Computed values

r²SCAN predicts that monoclinic La2Rh2In3 in C2/m has a computed energy gap of 0.00 eV.
PBEsol gives Ge substituting for Ga (4-fold site) in KGa3 in F222 (1 in 18) a computed gap between the highest occupied and lowest unoccupied levels of 0.000 eV.
HSE06 gives orthorhombic La2NiSn4 in Amm2 a D(E) averaged from about 0.2 eV below to about 0.2 eV above EF of 0.374 states/eV per atom.
PBEsol gives monoclinic GeSnSTe in Cm a volume of 25.0 Å³/atom.
r²SCAN predicts that the point defect v_Se⁰ (site 1 of 3) in orthorhombic Zn7Se6Te in Imm2 (simulation box of 28 atoms) has a computed max. energy gap near EF of 1.531 eV and a computed gap between the highest occupied and lowest unoccupied levels of 1.531 eV.
SG4 gives the (0001) surface of LaYO3 in R-3 (10.2 Å film) an E_vac − E_CBM of 0.79 eV.
PBEsol predicts that La2Ni4AlP3 in P-4m2 has a D(E) averaged from about 0.4 eV below to about 0.4 eV above EF of 0.566 states/eV per atom.
r2SCAN+SOC predicts that the point defect Mo_Ta in hexagonal TaNi3 in P6_3/mmc (substituted fraction x = 1/6) has an energy of substitution of 1.33 eV.
LDA gives the point defect Al_Pt (next to 3 Mg and 6 Sn) in hexagonal MgPtSn in P-62m (substituted fraction x = 1/9) a D(E) averaged from about 0.4 eV below to about 0.4 eV above EF of 0.349 states/eV per atom.
r2SCAN+rVV10 gives hexagonal LaRh6Sn4 in P-6m2 a D(E) averaged from about 0.4 eV below to about 0.4 eV above EF of 0.448 states/eV per atom.
TASK gives tetragonal Tl2HgSiTe4 in I-42m a computed direct band gap of 1.279 eV.
r²SCAN gives the point defect Zn_Ga in hexagonal Mo3GaSe3 in P6_3/m (substituted fraction x = 1/4) a lattice constant a of 8.788 Å, a c of 4.508 Å, a mean distance between the dopant and its 12 nearest neighbours of 3.434 Å and a relative change in mean atomic volume of 0.499 %.